Simulation summary

Calculations on Si(B) in AlBN2 [P3m1] (site fraction 1/9) with r²SCAN yield an a of 2.878 Å, a cell length c of 4.685 Å, a mean shortest interatomic distance from the doping site of 1.760 Å and a relative variation of the volume per atom of 2.288 %.
With r²SCAN, we obtain for ordered InAs0.5Sb0.5 [I-42d] an a of 6.338 Å, a cell length c of 12.63 Å, a ρ of 5.582 g/cc, an average nearest-neighbor distance of 2.702 Å and a shortest interatomic distance of 2.661 Å.
With r²SCAN, we obtain for Pb(Bi) in BiPd5Se [P4/mmm] (site fraction 1/4) an a of 4.169 Å, a cell length c of 7.025 Å, an average bond length at the dopant site (12 nearest neighbors) of 2.908 Å and a relative variation of the volume per atom of -0.388 %.
Calculations on IrRuHfSc [Imm2] with r²SCAN yield an a of 4.560 Å, a b-axis lattice constant of 4.561 Å, a cell length c of 6.438 Å, a ρ of 12.82 g/cc, an average nearest-neighbor distance of 2.791 Å and an average distance between Hf and its 8 nearest neighbours of 2.791 Å.
Calculations on In(Ta) in Pd2Ta [Immm] (site fraction 1/9) with r²SCAN yield an a of 2.975 Å, a b-axis lattice constant of 3.730 Å, a cell length c of 8.489 Å, an average bond length at the dopant site (12 nearest neighbors) of 2.844 Å and a relative variation of the volume per atom of 1.073 %.
Calculations on Cl(O) (next to 2 B) in YBO2Se [Cmc21] (site fraction 1/12) with r²SCAN yield an a of 5.644 Å, a b-axis lattice constant of 16.67 Å, a cell length c of 4.096 Å, an average bond length at the dopant site (2 nearest neighbors) of 1.939 Å and a relative variation of the volume per atom of -1.164 %.
Calculations on Cd(Mg) in SnMgCa [Pnma] (12.5% Cd doping) with r²SCAN yield an a of 7.867 Å, a b-axis lattice constant of 4.691 Å, a cell length c of 8.742 Å, an average bond length at the dopant site (4 nearest neighbors) of 2.976 Å and a relative variation of the volume per atom of -0.174 %.
With r²SCAN, we obtain for Cd(Ag) (site 3 of 4) in GaZn8Ag4 [Pmm2] (12.5% Cd doping) an a of 2.778 Å, a b-axis lattice constant of 4.393 Å, a cell length c of 17.00 Å, an average bond length at the dopant site (12 nearest neighbors) of 2.801 Å and a relative variation of the volume per atom of 1.074 %.
With r²SCAN, we obtain for Br(Se) in SnPbSSe [P21/m] (site fraction 1/8) (remark: doubtful: the cells may differ in a second way, such as a distortion that only some of them made, so their differences needn't come from the stated change) an a of 7.516 Å, a b-axis lattice constant of 4.257 Å, a cell length c of 7.318 Å, an average bond length at the dopant site (6 nearest neighbors) of 3.217 Å and a relative variation of the volume per atom of 0.011 %.
Calculations on AlGa7P6As2 [Cmm2] with r²SCAN yield an a of 7.789 Å, a b-axis lattice constant of 7.790 Å and a cell length c of 11.02 Å.
Calculations on In2Hf6N [Fm-3m] with r²SCAN yield an a of 8.869 Å, a ρ of 12.52 g/cc, an average nearest-neighbor distance of 2.456 Å and an average distance between In and its 12 nearest neighbours of 3.136 Å.
With r²SCAN, we obtain for Ti substituting for Sc in RbScO2 [I-42d] (1 in 8) an a of 6.014 Å, a cell length c of 8.287 Å, an average bond length at the dopant site (4 nearest neighbors) of 1.912 Å and a relative variation of the volume per atom of -1.472 %.
Calculations on Sc3As2Te [P63/mmc] with r²SCAN yield an a of 3.954 Å and a cell length c of 19.53 Å.
With GGA-PBEsol, we obtain for Ti4Co3Pd [R-3m] an a of 4.232 Å, a cell length c of 20.70 Å, a ρ of 7.366 g/cc, an average nearest-neighbor distance of 2.500 Å and a shortest interatomic distance of 2.472 Å.
Calculations on Zn3Hg2MgTe6 [P3m1] with r²SCAN yield an a of 4.458 Å and a cell length c of 22.10 Å.
Calculations on IrPtBaGe2 [I-4m2] with r²SCAN yield an a of 4.099 Å and a cell length c of 13.09 Å.